First-principles data

HSE06 hybrid DFT run on zinc-blende gallium monoarsenide, gallium-site manganese (Mn_Ga), charge -1, spin 5/2, about Td symmetry, nucleus: Mn with 4 As at 2.51 Å, part of the defect and with the most spin (remark: transition-metal guests' couplings missed their lab check; the orbital term is left out, and may be large) finished: A_iso(⁵⁵Mn) = -67.5 MHz, ⁵⁵Mn anisotropic hyperfine coupling b (A∥ = a + 2b) = 0.00 MHz